{"formula": "Li2ZnGeO4 (011)", "sg": "Pc", "xc": "r²SCAN", "remark": "may be polar", "surface energy σ [J/m^2]": 1.0}
{"formula": "CF4 (11-2)", "sg": "C2/c", "xc": "r2SCAN+D4", "surface energy σ [J/m^2]": 0.1}
{"formula": "BaLaAgS3 (001)", "sg": "Pnma", "xc": "r2SCAN+rVV10", "remark": "perhaps lowered by a distortion", "surface energy σ [J/m^2]": 0.7}
{"formula": "Hf6FeGa2 (11-21)", "sg": "P-62m", "xc": "r²SCAN", "surface energy σ [J/m^2]": 1.9}
{"formula": "A15 Mo3Ir (321)", "xc": "r²SCAN", "surface energy σ [J/m^2]": 3.0}
{"formula": "TiTaSi (133)", "sg": "Fddd", "xc": "r²SCAN", "surface energy σ [J/m^2]": 2.5}
{"formula": "NiWO4", "sg": "P2/c", "case": "(11-1) surface", "xc": "r2SCAN+U", "surface energy σ [J/m^2]": 0.9}
{"formula": "Ca4SnS5 (114)", "sg": "I4/mmm", "xc": "r2SCAN+rVV10", "surface energy σ [J/m^2]": 0.7}
{"formula": "SrAlIO6 (11-22)", "sg": "P312", "xc": "r²SCAN", "surface energy σ [J/m^2]": 1.2}
{"formula": "Ba2Ru2O7 (311)", "sg": "Fd-3m", "xc": "r²SCAN", "surface energy σ [J/m^2]": 0.3}
{"formula": "MnGaAl (011)", "sg": "Amm2", "xc": "r²SCAN", "surface energy σ [J/m^2]": 1.5}
{"formula": "YFe2Al (10-11)", "sg": "R-3m", "xc": "r²SCAN", "surface energy σ [J/m^2]": 1.7}
{"formula": "Co3Zn2Ge2 (0001)", "sg": "R-3m", "xc": "r²SCAN", "surface energy σ [J/m^2]": 1.4}
{"formula": "BaMg4Si3 (101)", "sg": "P4/mmm", "xc": "r²SCAN", "surface energy σ [J/m^2]": 0.8}
{"formula": "Sr2ZnGeSi2 (10-14)", "sg": "P6_3/mmc", "xc": "r²SCAN", "surface energy σ [J/m^2]": 0.7}
{"formula": "cubic perovskite PbZrO3 (211)", "xc": "r²SCAN", "remark": "perhaps lowered by a distortion", "surface energy σ [J/m^2]": 0.9}
{"formula": "Mg2Ni7 (130)", "sg": "C2/m", "xc": "GGA-PBEsol", "surface energy σ [J/m^2]": 2.0}
{"formula": "Ti3NbIn2N2 (10-10)", "sg": "P3m1", "xc": "GGA-PBEsol", "surface energy σ [J/m^2]": 1.7}
{"formula": "Y2Ru (010)", "sg": "Pnma", "xc": "r²SCAN", "surface energy σ [J/m^2]": 1.1}
{"formula": "infinite-layer SrCuO2", "sg": "P4/mmm", "case": "(101) surface", "xc": "r²SCAN", "surface energy σ [J/m^2]": 1.1}
{"formula": "SiAs4Te7 (10-12)", "sg": "P-3m1", "xc": "r2SCAN+rVV10", "surface energy σ [J/m^2]": 0.4}
{"formula": "ThNi5", "sg": "P6/mmm", "case": "(11-22) surface", "xc": "r²SCAN", "surface energy σ [J/m^2]": 2.2}
{"formula": "Ca2NiIrO6", "sg": "P21/c", "case": "(010) surface", "xc": "r²SCAN", "surface energy σ [J/m^2]": 1.2}
{"formula": "NaFe2GeN (110)", "sg": "Cmcm", "xc": "r²SCAN", "surface energy σ [J/m^2]": 1.1}
{"formula": "NbNi4As2 (111)", "sg": "P4_2/mnm", "case": "spin-paired calculation", "xc": "r²SCAN", "surface energy σ [J/m^2]": 1.5}
{"formula": "Ta4Fe3 (0001)", "sg": "P6/mmm", "xc": "r²SCAN", "surface energy σ [J/m^2]": 3.0}
{"formula": "Ca3SnSe4 (111)", "sg": "P4/mmm", "xc": "r2SCAN+rVV10", "surface energy σ [J/m^2]": 0.6}
{"formula": "Sb2TeSe2", "sg": "C2/m", "case": "(40-1) surface", "xc": "r2SCAN+rVV10", "remark": "perhaps lowered by a distortion", "surface energy σ [J/m^2]": 0.3}
{"formula": "FeCoB (112)", "sg": "Ima2", "xc": "r²SCAN", "surface energy σ [J/m^2]": 2.6}
{"formula": "FeGa3 (111)", "sg": "P4_2/mnm", "case": "spin-paired calculation", "xc": "r²SCAN", "remark": "may be polar", "surface energy σ [J/m^2]": 1.4}
{"formula": "Hf2Zn (110)", "sg": "I4/mmm", "xc": "r²SCAN", "surface energy σ [J/m^2]": 2.0}
{"formula": "Zn2Sn2As3P (11-1)", "sg": "C2", "xc": "r2SCAN+rVV10", "surface energy σ [J/m^2]": 0.8}